{"formula": "Ga6P4SbAs", "sg": "C222", "case": "neutral antisite arsenic on the gallium sublattice (next to 4 P), 48-site supercell", "xc": "HSE06", "calculated largest eigenvalue gap in the neighborhood of the Fermi level [eV]": 0.790, "calculated HOMO-LUMO energy gap ΔEHL [eV]": 0.790}
{"formula": "cubic Laves phase CaRh2", "case": "neutral nitrogen interstitial, 24-site supercell", "xc": "r2SCAN", "maximum host-atom displacement Δr_max [angstrom]": 0.357}
{"formula": "Au5Ag4Zn4", "sg": "I4/m", "xc": "PET-OMat-S (machine-learned potential)", "lowest q = 0 optical phonon frequency ν_opt (minus sign if imaginary) [cm-1]": 36.90}
{"formula": "Hf4SiP", "sg": "P4/mcc", "case": "(101) surface, 6.0 Å film", "xc": "HSE06", "vacuum work function [eV]": 3.33}
{"formula": "NiSe(0001) surface", "sg": "P6_3/m", "case": "film thickness 7.5 Å", "xc": "r2SCAN+rVV10", "vacuum work function [eV]": 4.85}
{"formula": "Gd2ZnO4", "sg": "C2/m", "case": "neutral gadolinium-site vacancy (site 2 of 2), 28-site supercell", "xc": "HSE06", "remark": "doubtful: the result may owe much to the strain of another method's geometry", "calculated largest eigenvalue gap in the neighborhood of the Fermi level [eV]": 3.331, "calculated HOMO-LUMO energy gap ΔEHL [eV]": 0.338}
{"formula": "TiAl2", "sg": "P63/mmc", "xc": "optB88-vdW", "density of states within about 0.4 eV of the Fermi energy [states/eV per atom]": 0.507}
{"formula": "MgZr2(10-11) surface", "sg": "C2/m", "case": "film thickness 5.5 Å", "xc": "HSE06", "remark": "doubtful: it includes the strain energy of another functional's geometry", "specific surface energy [J m⁻²]": 1.42}
{"formula": "BaAlP2O8", "sg": "P-3m1", "case": "tellurium-on-phosphorus substitution, doped with 16.7% tellurium", "xc": "MS-PBEl", "density of states within about 0.4 eV of the Fermi energy [states/eV per atom]": 0.490}
{"formula": "Ag8Sb(110) surface", "sg": "I4/mmm", "case": "film thickness 12.3 Å", "xc": "HSEsol", "remark": "doubtful: it includes the strain energy of another functional's geometry", "specific surface energy [J m⁻²]": 1.12}
{"formula": "RuCoPbO6", "sg": "P312", "case": "neutral oxygen-site vacancy, 27-site supercell", "xc": "r2SCAN", "average nearest-neighbor outward relaxation at the defect site [angstrom]": 0.168, "maximum host-atom displacement Δr_max [angstrom]": 0.215}
{"formula": "ScRhPtSn(100) surface", "sg": "I-4m2", "case": "film thickness 8.4 Å", "xc": "mBEEF", "remark": "doubtful: it includes the strain energy of another functional's geometry", "specific surface energy [J m⁻²]": 1.45}
{"formula": "NiAg2Cu4(11-20) surface", "sg": "R3m", "case": "film thickness 5.3 Å", "xc": "HSEsol", "density of states within about 0.2 eV of the Fermi energy [states/eV per atom]": 0.271, "spin polarization ratio near the Fermi energy [%]": -1.19, "maximum local spin moment [μB]": 1.026}
{"formula": "RbNa2AsCl6", "sg": "R-3", "xc": "r2SCAN", "V/N [Å^3/atom]": 30.7}
{"formula": "FeCo3Pd2", "sg": "P-3m1", "xc": "MACE-MPA-0 (machine-learned potential)", "VRH shear modulus G [GPa]": 70.79, "E_Hill [GPa]": 186.8, "elastic tensor component C11 [GPa]": 291.4, "elastic tensor component C12 [GPa]": 122.4, "elastic tensor component C13 [GPa]": 102.1, "elastic tensor component C33 [GPa]": 316.2}
{"formula": "RhGaSe3", "case": "neutral gallium-site vacancy in a sheet, 20-site supercell", "xc": "TASK", "net μ_spin per cell [μB]": 1, "maximum local spin moment [μB]": 0.307}
{"formula": "NaBi2", "sg": "Fd-3m", "case": "potassium-on-sodium substitution, doped with 6.25% potassium", "xc": "PBEsol", "remark": "doubtful", "density of states within about 0.4 eV of the Fermi energy [states/eV per atom]": 0.312}
{"formula": "Ta3Zn2N", "sg": "P4_132", "xc": "SevenNet-0 (machine-learned potential)", "lowest q = 0 optical phonon frequency ν_opt (minus sign if imaginary) [cm-1]": 73.89}
{"formula": "PtZn3", "sg": "C2/m", "case": "neutral zinc-site vacancy (site 1 of 3), 32-site supercell", "xc": "PBEsol", "density of states within about 0.4 eV of the Fermi energy [states/eV per atom]": 0.306}
{"formula": "TiTe2", "sg": "P6_3mc", "case": "nanosheet, 3 layers thick", "xc": "r2SCAN+D3(BJ)", "avg. NN distance rNN [angstrom]": 2.763, "distance between the outermost atomic planes [angstrom]": 17.02, "mean interlayer d-spacing [angstrom]": 6.795}
{"formula": "YPt2B2C", "sg": "I4/mmm", "case": "neutral interstitial carbon, 30-site supercell", "xc": "r2SCAN", "density of states within about 0.4 eV of the Fermi energy [states/eV per atom]": 0.246}
{"formula": "Ag2CuSnSe4", "sg": "I-4", "case": "cobalt-on-copper substitution, on 1 of 4 sublattice sites", "xc": "r2SCAN+rVV10", "remark": "doubtful: it includes the strain energy of another functional's geometry", "substitutional energy [eV]": -0.29}
{"formula": "InGaB2As4(010) surface", "sg": "P1", "case": "film thickness 3.7 Å", "xc": "PBEsol", "E_vac − E_CBM [eV]": 4.05}
{"formula": "FeAuSb4", "sg": "P2/m", "xc": "SevenNet-l3i5 (machine-learned potential)", "V/N [Å^3/atom]": 23.5}